DFT results

compound, theory, remark, bond cleavage energy at 0 K [eV]
the gas-phase dissociation Co(SiH3)(CO)2 → Co(CO)2 + SiH3, r2SCAN-D4//ωB97X-D3(BJ), not checked against measurements; the double hybrid and the other functionals disagree; a ground state's spin is unsure, 1.80
removal of SH from gaseous Zr(SH)2 to leave Zr(SH), ωB97M-V//ωB97X-D3(BJ), not checked against measurements; a ground state's spin is unsure, 4.10